V5Rh4Pd [P4/mmm, tetragonal]; OFR2; density of states within about 0.4 eV of the Fermi level: 1.059 states/eV per atom
MnZnFe4O8 [F-43m, cubic]; MS0 (remark: doubtful: the average over energy may be far from the value at the Fermi level itself, and can even change the other way); density of states within about 0.4 eV of the Fermi level: 0.312 states/eV per atom
In7P6Sb [P1], neutral Sb interstitial, 28-atom cell, from the pure elements; PBEsol (remark: doubtful); defect formation energy: 2.9 eV
RuNi4Si10 [R-3m, rhombohedral]; PET-OMat-S (machine-learned potential); bulk modulus: 151 GPa
ScCuOS [R-3m, rhombohedral], Cl-on-O substitution, 1/8 substitution; PBEsol; substitution energy: 4.4 eV
ordered SnSe0.5Te0.5 [I41/amd, tetragonal]; PBEsol; volume: 29 Å³/atom
Ag2SnTe3 (010) [Fdd2, orthorhombic], 6.8 Å thick film; HSE06; calculated band gap: 0.0 eV; vs experiment: bulk Ag2SnTe3 (phase not stated): band gap 0.08 eV (thermal gap, transport)
TaNbSi3C5 [P3m1, trigonal], neutral Li at an interstitial site, 40 atoms per supercell; r2SCAN; largest shift of a host atom: 0.135 Å
silver tricyanomethanide [Ima2, orthorhombic], Pd-on-Ag substitution, 1/4 substitution; LC-ωPBE (remark: doubtful); calculated widest gap near the Fermi level: 7.982 eV
Pd6BC [P312]; r2SCAN; density: 10.37 g/cm³; mean distance to the nearest neighbour: 2.069 Å; lattice constant a: 5.055 Å; lattice constant c: 4.784 Å; mean distance from B to its 6 nearest neighbours: 2.099 Å; mean distance from C to its 6 nearest neighbours: 2.065 Å
Sc3SiS2 [Immm], neutral Si-on-S antisite, 30-atom cell; HSE06; density of states within about 0.4 eV of the Fermi level: 0.196 states/eV per atom
Pt2Pd2Ni5 (100) [C2/m, monoclinic], 15.6 Å thick film; MACE-MPA-0 (machine-learned potential); surface energy: 2.0 J/m2
Ag5Cu3 (100) [C2/m, monoclinic], 4.5 Å thick film; PBEsol; surface energy: 1.3 J/m2
Pb7S2Se2Te3 [C2/m, monoclinic], neutral vacant Pb site (site 1 of 4), 42-atom simulation cell, with respect to the elemental phases; HSE06 (remark: doubtful: it includes the strain energy of another functional's geometry); defect formation energy: 2.5 eV
FeCo5 (10-10) [P-3m1, trigonal], 13.6 Å thick film; HSE12s (remark: doubtful: it includes the strain energy of another functional's geometry); surface energy: 4.9 J/m2
ordered Ta0.5Nb0.5Ge2 (100) [C2/m, monoclinic], 8.5 Å thick film; HSE06; work function: 4.2 eV
CoPtAl2 [P4/mmm]; LDA; volume: 13 Å³/atom
ilmenite-type nickel(II) titanate; rMS-RPBEl (remark: not the ground state); largest spin moment on one atom: 1.623 μB; vs experiment: ordered moment 2.2 μB (trigonal, for Ni, 4.2 K)
Ta9ReSi17 [C2]; SG4; density of states within about 0.4 eV of the Fermi level: 0.364 states/eV per atom
Fr2Na3Br5 (100) [C2/m, monoclinic], 13.2 Å thick film; r2SCAN+rVV10; ionization energy: 5.7 eV
CaNiGa4 [Pmma, orthorhombic], neutral Ca self-interstitial, 24-atom simulation cell, with respect to the elemental phases; r2SCAN (remark: doubtful: it includes the strain energy of another functional's geometry); defect formation energy: 3.9 eV
Mg4AsSe2I [I-4, tetragonal]; r2SCAN; energy of formation: -1.2 eV/atom
SrMg2P2 [P-3m1, trigonal]; r2SCAN; volume: 23 Å³/atom
Y3AgZn2 (110) [P4/mmm, tetragonal], 10.0 Å thick film; HSE06; work function: 3.5 eV
RhPt3 (11-20) [R-3m, rhombohedral], 12.4 Å thick film; r2SCAN; surface energy: 2.2 J/m2
Ba2SeTe [Pmmn], (001) surface, 9.6 Å film; TASK; calculated band gap: 2.8 eV
Ir4Cu3Ni [Fmm2, orthorhombic]; TM; calculated band gap: 0.0 eV
TlCuF3 (100) [I4/mcm, tetragonal], 5.9 Å thick film; r2SCAN+rVV10+SOC; work function: 6.2 eV
Sc3PtGa5 (10-10) [P-62m, hexagonal], 11.4 Å thick film; r2SCAN+SOC; work function: 3.8 eV
BaLa2MnS5 [I4/mcm], Zr substituting for La, 1 in 8; PBEsol (remark: not the ground state); net spin moment of the cell: 19 μB; largest spin moment on one atom: 3.728 μB
Ti2W2CoPt3Si8 [C2/m, monoclinic]; PET-OMat-S (machine-learned potential); bulk modulus: 166 GPa
Pt2SSe3, neutral Se vacancy (site 6 of 6) in a sheet, 36-atom cell, from the pure elements; PBEsol; defect formation energy: 2.1 eV